DFT results

| compound | space group | functional | total magnetic moment per atom [μB/atom] |
|---|---|---|---|
| Nb4WSb4O19 | Cc, No. 9 | r²SCAN | 0.00 |
| Ni2Pt3 | P-1 | r²SCAN | 0.00 |
| Cd3Sb2I6 | P-3m1, No. 164 | r2SCAN+rVV10 | 0.00 |
| CuMgTeI | P-421m | HSE | 0.00 |
| NbOF3 | Imm2, No. 44 | r²SCAN | 0.00 |
| Zr5N6 | R-3m, No. 166 | GGA-PBEsol | 0.00 |
| ZnSO4 | Cmcm | HSE | 0.00 |
| Ni4Cu20Be22PbSn | Amm2 | r²SCAN | 0.01 |
| MnCo3Si4 | R3, No. 146 | r²SCAN | 0.25 |
| Pt5Zn2Ge | Pbam, No. 55 | r²SCAN | 0.00 |
| CsHf2Te3Se | R-3m, No. 166 | r2SCAN+rVV10 | 0.00 |
| M'-LuTaO4 | P2/c | r²SCAN | 0.00 |